Simulation summary

[HSE06-D3(BJ)//r2SCAN+rVV10] methyl-terminated amorphous SiO₂ with residual OH (2.8 Si-CH₃ and 1.4 OH per nm²), a model of SiOCH, reaction [CHO2]* + Ru(EtCp)2 → EtCp* + [CHO2]Ru(EtCp) (Ru(EtCp)2 = bis(ethylcyclopentadienyl)ruthenium) at a full inhibitor layer of HCOOH (bound by HCOOH + OH* → CHO2* + H2O; 1.4 per nm²), less one molecule per cell,, 1.45 nm² cell (remark: not checked against measurements; from a constrained structure, not a true saddle; one patch of a glass that a learned potential made; the slab may have a lower form): transition-state energy (relative to the separated reactants) = 3.02 eV, activation barrier (from the adsorbed state) = 3.78 eV